First-principles data

RPBE ΔSCF on r2SCAN+rVV10 geometries gives an O atom (bonded to C and Ti, and to Ta of the surface; one of 4 alike) of intact adsorbed Ti(OiPr)4 on structurally distorted (100)-oriented cubic TaN with a bare surface (adsorbed at an areal density of 0.65/nm²) (remark: its lab check passed, but had no case like this; the thin slab distorts; the surface is metastable, as it has a lower form; the slab is probably too thin, so it may be 0.4 eV off; the hole is probably overscreened in this small cell) an O 1s binding energy (referenced to the Fermi level, calibrated to one measured line) of 532.09 eV.
r2SCAN ΔSCF on r2SCAN+rVV10 geometries predicts that an O atom (bonded to C; accepting an H bond from O) of intact adsorbed hexafluoroacetylacetone (enol) on bare Cu2O(111) (coverage 0.81 per nm²) (remark: its lab check passed, but had no case like this; another termination may be more stable; the surface is metastable, as it has a lower form; includes a rearrangement of the slab; at best metastable, as a reacted form is lower; less sure, as electrons probably drifted into a level that the hole pulls down) has an O 1s binding energy (referenced to the vacuum level of the adsorbate-free surface, calibrated to one measured line) of 536.23 eV, a ΔBE(O 1s) vs. the substrate peak of 0.49 eV and an O 1s final-state shift vs. the substrate line of 1.17 eV.
PBEsol ΔSCF on r2SCAN+rVV10 geometries predicts that a surface O atom (bonded to Pt, and to C of the adsorbate; 0.9 Å above the adsorbate-free surface's top heavy atom) beside reacted acetic acid (split into C2H3O (on O and Pt) and OH (on Pt)) on Pt(111), with a quarter layer of O in fcc hollows (2×2) (coverage 0.94 per nm²) (remark: other products may be lower) has an O 1s binding energy (referenced to the Fermi level, calibrated to one measured line) of 530.94 eV.
HSE06 ΔSCF on r2SCAN+rVV10 geometries gives an O atom (bonded to H and C, and to Hf of the surface; donating an H bond to O) of intact adsorbed EtOH on hydroxylated m-HfO2(001) at a bridging OH coverage of 7.6 nm⁻² (adsorbed at an areal density of 0.95/nm²) (remark: its lab check passed, but had no case like this) an O 1s binding energy (referenced to the vacuum level of the adsorbate-free surface, calibrated to one measured line) of 538.55 eV and a ΔBE(O 1s) vs. the substrate peak of 3.24 eV.
PBEsol ΔSCF on r2SCAN+rVV10 geometries gives a surface O atom (bonded to 2 H and In; donating 2 H bonds to O; 0.7 Å above the adsorbate-free surface's top heavy atom) beside reacted hexafluoroacetylacetone (enol) (split into C5HF6O2 (on In) and H (on O)) on hydroxylated bixbyite In2O3(111), with 3.4 bridging OH per nm² (coverage 0.56 per nm²) (remark: its lab check passed, but had no case like this; other products may be lower) an O 1s binding energy (referenced to the vacuum level of the adsorbate-free surface, calibrated to one measured line) of 537.99 eV and a ΔBE(O 1s) vs. the substrate peak of 3.93 eV.
RPBE ΔSCF on r2SCAN+rVV10 geometries predicts that an O atom (bonded to 2 Si and Ti of the surface) of reacted SO2 (split into 2 × O (on Si and Ti) and S (on Si and Ti)) on clean (001)-oriented C54 TiSi2 surface (adsorbed at an areal density of 0.64/nm²) (remark: its lab check passed, but had no case like this; the thin slab distorts; the surface is metastable, as it has a lower form; other products may be lower) has an O 1s binding energy (referenced to the Fermi level, calibrated to one measured line) of 531.26 eV.
HSE06 ΔSCF on r2SCAN+rVV10 geometries gives a surface O atom (bonded to Si, and to Zn of the adsorbate; accepting an H bond from N; level with the adsorbate-free surface's top heavy atom) beside the adsorbed product of the step O-H* + ZnEt2 → O-ZnEt* + C2H6 on (0001)-oriented β-Si3N4 with surface concentrations of 6.0 × 10¹⁴ OH/cm² and 6.0 × 10¹⁴ NH/cm² (adsorbed at an areal density of 0.67/nm²) (remark: its lab check passed, but had no case like this; the surface is metastable, as it has a lower form; the product may have lower forms) an O 1s binding energy (referenced to the vacuum level of the adsorbate-free surface, calibrated to one measured line) of 536.35 eV.
r2SCAN ΔSCF on r2SCAN+rVV10 geometries predicts that an O atom (in C4H10AlO; bonded to C and Al, and to Zr of the surface) of the adsorbed product of the step O-H* + AlMe2(OiPr) → O-AlMe(OiPr)* + CH4 on hydroxylated m-ZrO2(001) at a bridging OH coverage of 7.5 nm⁻² (adsorbed at an areal density of 0.93/nm²) (remark: its lab check passed, but had no case like this; the product may have lower forms) has an O 1s binding energy (referenced to the vacuum level of the adsorbate-free surface, calibrated to one measured line) of 536.03 eV, a ΔBE(O 1s) vs. the substrate peak of 1.01 eV, a ΔBE_initial(O 1s) vs. substrate peak of 0.05 eV and an O 1s final-state shift vs. the substrate line of 0.96 eV.
r2SCAN ΔSCF on r2SCAN+rVV10 geometries gives a surface O atom (bonded to H and Al, and to B of the adsorbate; accepting an H bond from O; 0.1 Å below the adsorbate-free surface's top heavy atom; one of 2 alike) beside reacted BCl3 (split into BCl2 (on O) and Cl (on Al)) on hydroxylated α-Al2O3(0001) surface with 5.1 terminal and 5.1 bridging OH groups per nm² (adsorbed at an areal density of 0.73/nm²) (remark: its lab check passed, but had no case like this; other products may be lower) an O 1s binding energy (referenced to the vacuum level of the adsorbate-free surface, calibrated to one measured line) of 538.96 eV, a ΔBE(O 1s) vs. the substrate peak of 2.44 eV, a ΔBE_initial(O 1s) vs. substrate peak of 1.71 eV and an O 1s final-state shift vs. the substrate line of 0.73 eV.
RPBE ΔSCF on r2SCAN+rVV10 geometries predicts that a surface O atom (bonded to Ir, and to S of the adsorbate; 0.9 Å above the adsorbate-free surface's top heavy atom) beside reacted SOCl2 (split into ClOS (on Ir and O) and Cl (on Ir)) on 0.25 ML O(fcc)/Ir(111)-(2×2) (adsorbed at an areal density of 0.98/nm²) (remark: other products may be lower) has an O 1s binding energy (referenced to the Fermi level, calibrated to one measured line) of 530.81 eV.
r2SCAN ΔSCF predicts that an O atom (bonded to 4 Al at 1.87 to 2.10 Å; 5.4 Å into the amorphous Al2O3 from the electrode's outer plane) in a stack of amorphous Al2O3 between TaN(001) electrodes (remark: atoms' shifts narrowly missed their lab check; one small model of the interface; the stack has a lower, rebuilt form; the oxide's binding energies are probably too high) has an O 1s BE (vs. EF, calibrated to one measured line) of 532.67 eV.
PBEsol ΔSCF on r2SCAN+rVV10 geometries predicts that an O atom (bonded to H and C, and to Si of the surface) of intact adsorbed iPrOH on clean Si0.5Ge0.5(100)-p(2×2) with buckled dimers (adsorbed at an areal density of 0.82/nm²) (remark: one random arrangement of the alloy) has an O 1s binding energy (referenced to the vacuum level of the adsorbate-free surface, calibrated to one measured line) of 539.22 eV.
r2SCAN ΔSCF on r2SCAN+rVV10 geometries predicts that a surface O atom (bonded to H and 2 Zn; accepting an H bond from O; 0.2 Å above the adsorbate-free surface's top heavy atom) beside the adsorbed product of the step O-H* + SnMe(NMe2)3 → O-SnMe(NMe2)2* + HNMe2 on hydroxylated wurtzite ZnO(0001), with 5.6 bridging OH per nm² (coverage 0.92 per nm²) (remark: its lab check passed, but had no case like this; the slab has an unscreened polarization field; the slab's own field lowers the top's lines by roughly 0.2 eV against the substrate's; the product may have lower forms) has an O 1s binding energy (referenced to the vacuum level of the adsorbate-free surface, calibrated to one measured line) of 534.53 eV, a ΔBE(O 1s) vs. the substrate peak of 1.26 eV and a ΔBE_initial(O 1s) vs. substrate peak of 0.27 eV.
PBEsol ΔSCF on r2SCAN+rVV10 geometries gives an O atom (in C4H13N2O3Si; bonded to H and O; accepting an H bond from O, donating an H bond to O) of the adsorbed product of the step O-SiH(NMe2)2* + O3 → O-SiH(NMe2)(NMeCH2-OOOH)* (earlier: SiH(NMe2)3 binds at O-H and loses NMe2 as HNMe2) on α-cristobalite SiO2(101) with 4.9 single silanols per nm² (coverage 0.61 per nm²) (remark: its lab check passed, but had no case like this; the product may have lower forms; less sure, as electrons probably drifted into a level that the hole pulls down) an O 1s binding energy (referenced to the vacuum level of the adsorbate-free surface, calibrated to one measured line) of 539.32 eV and a ΔBE(O 1s) vs. the substrate peak of 1.38 eV.
r2SCAN ΔSCF on r2SCAN+rVV10 geometries predicts that a surface O atom (bonded to Ga, and to Si of the adsorbate; 0.4 Å below the adsorbate-free surface's top heavy atom; one of 2 alike) beside the adsorbed product of the step O-H* + O-SiCl3* → (O)2SiCl2* + HCl (earlier: SiCl4 binds at O-H and loses Cl as HCl) on a-InGaZnO4 (6.9 OH/nm²) (adsorbed at an areal density of 0.86/nm²) (remark: its lab check passed, but had no case like this; one small patch, and a learned potential made the glass; the surface is metastable, as it has a lower form; the product may have lower forms) has an O 1s binding energy (referenced to the vacuum level of the adsorbate-free surface, calibrated to one measured line) of 536.04 eV, a ΔBE(O 1s) vs. the substrate peak of 1.50 eV, a ΔBE_initial(O 1s) vs. substrate peak of 0.38 eV and an O 1s final-state shift vs. the substrate line of 1.12 eV.
PBEsol ΔSCF on r2SCAN+rVV10 geometries gives an O atom (bonded to H and C, and to Ti of the surface; donating an H bond to O) of intact adsorbed acetylacetone (enol) on TiO2(101) (anatase, clean surface) (adsorbed at an areal density of 0.86/nm²) an O 1s binding energy (referenced to the vacuum level of the adsorbate-free surface, calibrated to one measured line) of 539.20 eV and a ΔBE(O 1s) vs. the substrate peak of 3.53 eV.